DFT results

amorphous InGaZnO_x (In/Ga/Zn molar ratio 2/2/1), O atom (bonded to 2 In and 1 Ga; 2.67 Å from the defect) at interstitial H (charge -1; as H on metal; nearest metals Ga at 1.5 Å, Ga at 2.5 Å, In at 2.6 Å, In at 3.0 Å and In at 3.1 Å) by r²SCAN (remark: not checked against measurements; a learned potential made the glass; usually not the lowest form at this charge; includes a lasting rearrangement of the glass; without the cell's charged background, about 0.2 eV higher per unit of positive charge; with the core hole its sign may differ) → initial-state O 1s core-level shift (CLS) from the mean O binding energy in the defect-free film -0.22 eV, initial-state oxygen 1s core-electron binding energy minus that of the same atom without the defect -0.07 eV
amorphous Ga-Zn oxide (Ga:Zn = 5:1), O atom (bonded to 3 Ga; 3.38 Å from the defect) at an O vacancy holding one H (charge -1; as H on metal; the missing O was bonded to 3 Ga; nearest metals Ga at 1.6 Å, Ga at 1.8 Å, Ga at 2.1 Å, Ga at 3.4 Å and Ga at 3.4 Å) by r²SCAN (remark: not checked against measurements; a learned potential made the glass; metals trap two of the electrons, and in HSE06 such forms are almost never as stable as charge +1; without the cell's charged background, about 0.2 eV higher per unit of positive charge; with the core hole its sign may differ) → initial-state O 1s core-level shift (CLS) from the mean O binding energy in the defect-free film 0.17 eV, initial-state oxygen 1s core-electron binding energy minus that of the same atom without the defect -0.40 eV
amorphous InGaZnO_x (In/Ga/Zn molar ratio 2/3/1), O atom (neighbours Ga at 1.83 Å (which has 5 O), Ga at 1.93 Å (5 O), In at 2.15 Å (5 O); 1.93 Å from the defect) at an O vacancy holding one H (charge -1; as H on metal; the missing O was bonded to 1 In and 2 Ga; nearest metals Ga at 1.6 Å, Ga at 2.2 Å, In at 2.5 Å, Ga at 2.7 Å and Ga at 3.5 Å) by r²SCAN (remark: not checked against measurements; a learned potential made the glass; it may ionize in a larger cell; metals trap two of the electrons, and in HSE06 such forms are almost never as stable as charge +1; without the cell's charged background, about 0.2 eV higher per unit of positive charge; with the core hole its sign may differ) → initial-state O 1s core-level shift (CLS) from the mean O binding energy in the defect-free film -0.53 eV, initial-state oxygen 1s core-electron binding energy minus that of the same atom without the defect -1.17 eV
amorphous InGaZnO_x (In/Ga/Zn molar ratio 4/2/3), O atom (bonded to 1 In and 2 Ga; 3.87 Å from the defect) at interstitial H (charge -1; as a hydroxyl; nearest metals In at 2.3 Å, In at 2.5 Å, Zn at 2.5 Å, In at 2.6 Å and In at 2.8 Å) by r²SCAN (remark: not checked against measurements; a learned potential made the glass; metals trap two of the electrons, and in HSE06 such forms are almost never as stable as charge +1; without the cell's charged background, about 0.2 eV higher per unit of positive charge; with the core hole its sign may differ) → initial-state O 1s core-level shift (CLS) from the mean O binding energy in the defect-free film 0.60 eV, initial-state oxygen 1s core-electron binding energy minus that of the same atom without the defect 0.14 eV
InGaZnO$_4$ with an amorphous structure, O atom (neighbours Zn at 1.96 Å (which has 3 O), In at 2.02 Å (5 O), In at 2.18 Å (6 O); 3.08 Å from the defect) at an O vacancy holding one H (charge +1; as H on metal; the missing O was bonded to 1 In and 3 Zn; nearest metals Zn at 1.9 Å, Zn at 2.0 Å, In at 2.0 Å, Zn at 2.8 Å and Zn at 3.3 Å) by r²SCAN (remark: not checked against measurements; a learned potential made the glass; includes a lasting rearrangement of the glass; without the cell's charged background, about 0.2 eV higher per unit of positive charge; with the core hole its sign may differ) → initial-state O 1s core-level shift (CLS) from the mean O binding energy in the defect-free film -0.07 eV, initial-state oxygen 1s core-electron binding energy minus that of the same atom without the defect -0.36 eV
amorphous InGaZnO_x (In/Ga/Zn molar ratio 1/3/6), O atom (bonded to 3 Zn; 3.37 Å from the defect) at an O vacancy (charge +2; the missing O was bonded to 2 Ga and 2 Zn; nearest metals Zn at 2.4 Å, Ga at 2.4 Å, Zn at 2.5 Å, Ga at 3.0 Å and Zn at 3.1 Å) by r²SCAN (remark: not checked against measurements; a learned potential made the glass; without the cell's charged background, about 0.2 eV higher per unit of positive charge; with the core hole its sign may differ) → initial-state O 1s core-level shift (CLS) from the mean O binding energy in the defect-free film -0.55 eV, initial-state oxygen 1s core-electron binding energy minus that of the same atom without the defect 0.14 eV
amorphous InGaZnO_x (In/Ga/Zn molar ratio 1/1/4), O atom (bonded to 2 In and 1 Ga; 3.45 Å from the defect) at interstitial H (charge +1; as a hydroxyl; nearest metals Zn at 2.3 Å, Zn at 2.5 Å, Zn at 2.5 Å, In at 2.6 Å and Ga at 2.7 Å) by r²SCAN (remark: not checked against measurements; a learned potential made the glass; without the cell's charged background, about 0.2 eV higher per unit of positive charge; with the core hole its sign may differ) → initial-state O 1s core-level shift (CLS) from the mean O binding energy in the defect-free film -0.30 eV, initial-state oxygen 1s core-electron binding energy minus that of the same atom without the defect 0.04 eV
amorphous InGaZnO_x (In/Ga/Zn molar ratio 2/1/1), O atom (bonded to 2 In and 2 Zn; 3.26 Å from the defect) at interstitial H (charge -1; as H on metal; nearest metals Ga at 1.9 Å, In at 2.0 Å, Zn at 2.5 Å, In at 3.0 Å and In at 3.1 Å) by r²SCAN (remark: not checked against measurements; a learned potential made the glass; usually not the lowest form at this charge; without the cell's charged background, about 0.2 eV higher per unit of positive charge; with the core hole its sign may differ) → initial-state O 1s core-level shift (CLS) from the mean O binding energy in the defect-free film 0.59 eV, initial-state oxygen 1s core-electron binding energy minus that of the same atom without the defect -0.09 eV
amorphous InGaZnO_x (In/Ga/Zn molar ratio 4/1/1), O atom (neighbours In at 2.08 Å (which has 5 O), In at 2.16 Å (6 O), In at 2.17 Å (6 O), In at 2.50 Å (6 O)), melt-quench model no. 2, without defects by r²SCAN (remark: not checked against measurements; a learned potential made the glass) → initial-state O 1s core-level shift (CLS) from the mean O binding energy in the defect-free film -0.09 eV
Ga$_2$O$_3$ with an amorphous structure, O atom (neighbours Ga at 1.89 Å (which has 5 O), Ga at 1.89 Å (3 O), Ga at 1.92 Å (6 O); 2.79 Å from the defect) at interstitial H (charge -1; as H on metal; nearest metals Ga at 1.6 Å, Ga at 2.4 Å, Ga at 2.6 Å, Ga at 2.9 Å and Ga at 2.9 Å) by r²SCAN (remark: not checked against measurements; a learned potential made the glass; the structure isn't a minimum in HSE06; usually not the lowest form at this charge; without the cell's charged background, about 0.2 eV higher per unit of positive charge; with the core hole its sign may differ) → initial-state O 1s core-level shift (CLS) from the mean O binding energy in the defect-free film -0.42 eV, initial-state oxygen 1s core-electron binding energy minus that of the same atom without the defect -0.28 eV
amorphous InGaZnO_x (In/Ga/Zn molar ratio 3/1/1), O atom (bonded to 4 In; 3.75 Å from the defect) at an O vacancy (charge 0; the missing O was bonded to 2 In and 1 Zn; nearest metals In at 2.0 Å, Zn at 2.1 Å, In at 2.6 Å, In at 2.7 Å and Ga at 3.4 Å) by r²SCAN (remark: not checked against measurements; a learned potential made the glass; it may ionize in a larger cell; with the core hole its sign may differ) → initial-state O 1s core-level shift (CLS) from the mean O binding energy in the defect-free film 0.44 eV, initial-state oxygen 1s core-electron binding energy minus that of the same atom without the defect -0.09 eV
amorphous indium gallium oxide with an atomic In:Ga ratio of 1:5, O atom (bonded to 1 In and 2 Ga; 3.04 Å from the defect) at interstitial H (charge -1; as a hydroxyl; nearest metals Ga at 2.4 Å, Ga at 2.4 Å, In at 2.5 Å, In at 2.6 Å and Ga at 3.0 Å) by r²SCAN (remark: not checked against measurements; a learned potential made the glass; metals trap two of the electrons, and in HSE06 such forms are almost never as stable as charge +1; without the cell's charged background, about 0.2 eV higher per unit of positive charge; with the core hole its sign may differ) → initial-state O 1s core-level shift (CLS) from the mean O binding energy in the defect-free film 0.28 eV, initial-state oxygen 1s core-electron binding energy minus that of the same atom without the defect 0.20 eV
amorphous InGaZnO_x (In/Ga/Zn molar ratio 5/1/6), O atom (bonded to 1 In, 1 Ga and 2 Zn; to 1 Ga and 2 Zn without the defect; 2.44 Å from the defect) at interstitial H (charge -1; as H on metal; nearest metals Ga at 1.6 Å, Ga at 2.4 Å, Zn at 2.4 Å, Zn at 2.9 Å and In at 3.2 Å) by r²SCAN (remark: not checked against measurements; a learned potential made the glass; usually not the lowest form at this charge; without the cell's charged background, about 0.2 eV higher per unit of positive charge; with the core hole its sign may differ) → initial-state O 1s core-level shift (CLS) from the mean O binding energy in the defect-free film 0.02 eV, initial-state oxygen 1s core-electron binding energy minus that of the same atom without the defect 0.17 eV
amorphous InGaZnO_x (In/Ga/Zn molar ratio 1/1/2), O atom (bonded to 4 Zn; 3.04 Å from the defect) at an O vacancy holding one H (charge +1; as H on metal; the missing O was bonded to 2 In and 2 Zn; nearest metals Zn at 1.8 Å, In at 2.1 Å, In at 2.3 Å, Zn at 2.5 Å and In at 3.1 Å) by r²SCAN (remark: not checked against measurements; a learned potential made the glass; without the cell's charged background, about 0.2 eV higher per unit of positive charge; with the core hole its sign may differ) → initial-state O 1s core-level shift (CLS) from the mean O binding energy in the defect-free film 0.07 eV, initial-state oxygen 1s core-electron binding energy minus that of the same atom without the defect 0.07 eV
amorphous gallium zinc oxide with an atomic Ga:Zn ratio of 1:5, O atom (bonded to 2 Ga and 2 Zn; 3.09 Å from the defect) at an O vacancy (charge 0; the missing O was bonded to 1 Ga and 3 Zn; nearest metals Zn at 1.3 Å, Zn at 1.6 Å, Zn at 1.8 Å, Ga at 2.3 Å and Zn at 3.3 Å) by r²SCAN (remark: not checked against measurements; a learned potential made the glass; with the core hole its sign may differ) → initial-state O 1s core-level shift (CLS) from the mean O binding energy in the defect-free film 0.61 eV, initial-state oxygen 1s core-electron binding energy minus that of the same atom without the defect -0.16 eV
amorphous indium gallium oxide with an atomic In:Ga ratio of 1:1, O atom (of a hydroxyl; neighbours In at 2.13 Å (which has 6 O), In at 2.13 Å (5 O); H at 0.982 Å; 0.98 Å from the defect) at interstitial H (charge +1; as a hydroxyl; nearest metals Ga at 2.4 Å, In at 2.7 Å, In at 2.8 Å, Ga at 3.1 Å and Ga at 3.3 Å) by r²SCAN (remark: not checked against measurements; a learned potential made the glass; without the cell's charged background, about 0.2 eV higher per unit of positive charge; with the core hole its sign may differ) → initial-state O 1s core-level shift (CLS) from the mean O binding energy in the defect-free film 0.40 eV, initial-state oxygen 1s core-electron binding energy minus that of the same atom without the defect 0.86 eV
amorphous indium zinc oxide with an atomic In:Zn ratio of 5:1, O atom (neighbours Zn at 1.98 Å (which has 4 O), In at 2.09 Å (6 O), In at 2.14 Å (4 O), In at 2.58 Å (5 O); 3.72 Å from the defect) at an O vacancy holding two H (charge 0; as two H on metals; the missing O was bonded to 4 In and 1 Zn; nearest metals Zn at 1.7 Å, In at 2.4 Å, In at 2.6 Å, In at 2.7 Å and In at 2.7 Å) by r²SCAN (remark: not checked against measurements; a learned potential made the glass; with the core hole its sign may differ) → initial-state O 1s core-level shift (CLS) from the mean O binding energy in the defect-free film 0.02 eV, initial-state oxygen 1s core-electron binding energy minus that of the same atom without the defect 0.43 eV
amorphous In-Ga-Zn oxide (In:Ga:Zn = 10:1:1), O atom (bonded to 2 In and 1 Ga; 2.94 Å from the defect) at an O vacancy (charge +2; the missing O was bonded to 2 In and 1 Zn; nearest metals In at 2.1 Å, Zn at 2.2 Å, In at 2.6 Å, In at 3.3 Å and In at 3.4 Å) by r²SCAN (remark: not checked against measurements; a learned potential made the glass; without the cell's charged background, about 0.2 eV higher per unit of positive charge; with the core hole its sign may differ) → initial-state O 1s core-level shift (CLS) from the mean O binding energy in the defect-free film -0.29 eV, initial-state oxygen 1s core-electron binding energy minus that of the same atom without the defect 0.13 eV
amorphous indium gallium oxide with an atomic In:Ga ratio of 3:1, O atom (bonded to 4 In; 2.87 Å from the defect) at an O vacancy (charge 0; the missing O was bonded to 4 In; nearest metals In at 1.8 Å, In at 2.2 Å, In at 2.3 Å, In at 2.4 Å and Ga at 3.6 Å) by r²SCAN (remark: not checked against measurements; a learned potential made the glass; with the core hole its sign may differ) → initial-state O 1s core-level shift (CLS) from the mean O binding energy in the defect-free film 0.32 eV, initial-state oxygen 1s core-electron binding energy minus that of the same atom without the defect 0.15 eV
amorphous InGaZnO_x (In/Ga/Zn molar ratio 3/1/2), O atom (bonded to 2 In and 2 Zn; 2.78 Å from the defect) at an O vacancy holding one H (charge -1; as H on metal; the missing O was bonded to 2 In and 2 Zn; nearest metals In at 1.3 Å, In at 1.7 Å, In at 2.8 Å, Zn at 3.8 Å and Ga at 3.8 Å) by r²SCAN (remark: not checked against measurements; a learned potential made the glass; metals trap two of the electrons, and in HSE06 such forms are almost never as stable as charge +1; without the cell's charged background, about 0.2 eV higher per unit of positive charge; with the core hole its sign may differ) → initial-state O 1s core-level shift (CLS) from the mean O binding energy in the defect-free film -0.09 eV, initial-state oxygen 1s core-electron binding energy minus that of the same atom without the defect 0.04 eV
amorphous Ga-Zn oxide (Ga:Zn = 1:2), O atom (bonded to 3 Ga; 3.79 Å from the defect) at interstitial H (charge +1; as a hydroxyl; nearest metals Zn at 2.5 Å, Zn at 2.5 Å, Zn at 2.7 Å, Zn at 2.9 Å and Zn at 3.2 Å) by r²SCAN (remark: not checked against measurements; a learned potential made the glass; includes a lasting rearrangement of the glass; without the cell's charged background, about 0.2 eV higher per unit of positive charge; with the core hole its sign may differ) → initial-state O 1s core-level shift (CLS) from the mean O binding energy in the defect-free film 0.38 eV, initial-state oxygen 1s core-electron binding energy minus that of the same atom without the defect -0.05 eV
amorphous indium gallium oxide with an atomic In:Ga ratio of 2:1, O atom (of a hydroxyl; neighbours Ga at 1.95 Å (which has 5 O), Ga at 2.03 Å (6 O), In at 2.32 Å (5 O); H at 0.994 Å; 0.99 Å from the defect) at interstitial H (charge +1; as a hydroxyl; nearest metals Ga at 2.5 Å, Ga at 2.6 Å, Ga at 2.6 Å, In at 2.8 Å and In at 2.9 Å) by r²SCAN (remark: not checked against measurements; a learned potential made the glass; without the cell's charged background, about 0.2 eV higher per unit of positive charge; with the core hole its sign may differ) → initial-state O 1s core-level shift (CLS) from the mean O binding energy in the defect-free film 1.36 eV, initial-state oxygen 1s core-electron binding energy minus that of the same atom without the defect 1.19 eV
amorphous In-Ga-Zn oxide (In:Ga:Zn = 1:3:2), O atom (bonded to 2 In and 2 Zn; 2.83 Å from the defect) at an O vacancy holding one H (charge +1; as H on metal; the missing O was bonded to 1 In, 1 Ga and 1 Zn; nearest metals Zn at 1.8 Å, In at 2.2 Å, Ga at 2.7 Å, Zn at 3.3 Å and Zn at 3.7 Å) by r²SCAN (remark: not checked against measurements; a learned potential made the glass; without the cell's charged background, about 0.2 eV higher per unit of positive charge; with the core hole its sign may differ) → initial-state O 1s core-level shift (CLS) from the mean O binding energy in the defect-free film 0.34 eV, initial-state oxygen 1s core-electron binding energy minus that of the same atom without the defect 0.17 eV
amorphous indium zinc oxide with an atomic In:Zn ratio of 1:2, O atom (bonded to 1 In and 3 Zn; 3.19 Å from the defect) at an O vacancy holding one H (charge +1; as H on metal; the missing O was bonded to 2 In and 2 Zn; nearest metals Zn at 1.9 Å, In at 2.1 Å, In at 2.3 Å, Zn at 2.9 Å and Zn at 3.5 Å) by r²SCAN (remark: not checked against measurements; a learned potential made the glass; without the cell's charged background, about 0.2 eV higher per unit of positive charge; with the core hole its sign may differ) → initial-state O 1s core-level shift (CLS) from the mean O binding energy in the defect-free film 0.61 eV, initial-state oxygen 1s core-electron binding energy minus that of the same atom without the defect 0.07 eV